When Sr2CuSi (R3m) is calculated with HSE06, the density of states within about 0.4 eV of the Fermi level is 0.528 states/eV per atom.

We ran HSE06 on the (100) surface of PdAu2Zn6 (C2/m) (12.5 Å film) (remark: doubtful: it includes the strain energy of another functional's geometry) and found that its surface energy is 1.20 J/m².

We ran PBEsol on ZrPtPdIn (F-43m) and found that its volume is 17.5 Å³ per atom.

We ran r²SCAN+SOC on the HfTa2Nb2C5(100) surface (C2/m) (10.6 Å film) (remark: doubtful: it includes the strain energy of another functional's geometry) and found that its surface energy is 2.40 J/m².

When the ordered In0.4Al0.6P(11-20) surface (R3m) (4.0 Å film) is calculated with r2SCAN (remark: doubtful: it includes the strain energy of another functional's geometry), the surface energy is 0.69 J/m².

We ran BEEF-vdW on a (110)-oriented film of Ni4Zn (about 12 Å thick ({210} on the underlying cubic axes), with Cu for the outermost Ni) and found that its theoretical band gap is 0.00 eV.

We ran r²SCAN+D3(BJ) on Al2Ga2TeSeS2 (Cm) and found that its formation energy is -0.73 eV per atom.

When a neutral V_{K} center in KYGeS4 (P2_1) (28-atom cell, from the pure elements) is calculated with MACE-MPA-0 (machine-learned potential), the formation energy is 2.82 eV.

We ran rVV10 on ordered Sn0.5Ge0.5Se2 (C2/c) (remark: doubtful: it relaxed to a cell whose proportions differ from the given one's by over 8%) and found that its formation energy is -0.18 eV per atom.

When the ScFeAl2(110) surface (P4/mmm) (4.1 Å film) is calculated with r²SCAN+rVV10, the magnetic moment is 0.52 μB per atom.

When Ga3Al2N2P3 (Cm) is calculated with r2SCAN, the mean distance from P to its 4 nearest neighbours is 2.325 Å.

When a neutral V_{Se} center (site 4 of 7) in ordered HfTaS0.5Se3.5 (P3m1) (36-atom cell) is calculated with rVV10 (remark: doubtful: the cell's symmetry or starting geometry may have kept it from a lower structure), the density of states within about 0.4 eV of the Fermi level is 0.523 states/eV per atom.

We ran r2SCAN on a Mo_{Ag} center in chalcopyrite AgInTe2 (10% Mo) (remark: doubtful: the moment doesn't fit the electron count, so bands are partly filled on this k-mesh) and found that its net spin moment of the cell is 0.750 μB and its largest spin moment on one atom is 0.401 μB.

When the MgNi2Al(110) surface (Fm-3m) (4.1 Å film) is calculated with r2SCAN, the work function is 3.92 eV.

We ran OFR2 on Nb2RhCo (P4/mmm) (remark: doubtful) and found that its mean Fermi velocity is 3.829 10⁵ m/s.

We ran HSE06 on the CaMgYZn(110) surface (F-43m) (7.8 Å film) and found that its work function is 3.39 eV.

We ran HSE06 on the Cs4PtO4(010) surface (C2/m) (6.6 Å film) and found that its theoretical smallest direct gap is 1.218 eV.

We ran HSE06 on a neutral V_{Ba} center in barite (BaSO4) (48-atom cell, from the pure elements) (remark: doubtful: it includes the strain energy of another functional's geometry) and found that its formation energy is 13.08 eV.

When a Cl_{F} center in Rb2NbF6 (P-3m1) (1 in 18) is calculated with r²SCAN+rVV10, the substitution energy is 2.28 eV.

We ran r2SCAN on a Sn_{S} center in galena (PbS) (Fm-3m) (1 in 16) and found that its lattice constant a is 5.993 Å, its mean distance from the doped site to its 6 nearest neighbours is 3.085 Å and its change in volume per atom is 0.917 %.

When Sn14SiC (I-42m) is calculated with r2SCAN, the density is 5.636 g/cm³, the mean distance to the nearest neighbour is 2.649 Å, the lattice constant a is 6.294 Å, the lattice constant c is 25.32 Å, the mean distance from Si to its 4 nearest neighbours is 2.763 Å and the mean distance from C to its 4 nearest neighbours is 2.314 Å.

When a B_{O} center in anti-ThCr2Si2-type La2BiO2 (1 in 10) is calculated with PBEsol, the substitution energy is 8.16 eV.

We ran PBEsol on the CsInVCl6(11-20) surface (P312) (13.0 Å film) (remark: not the ground state) and found that its surface energy is 0.25 J/m².

We ran PBEsol on La4AsTe3 (I4/mmm) and found that its formation energy is -1.60 eV per atom.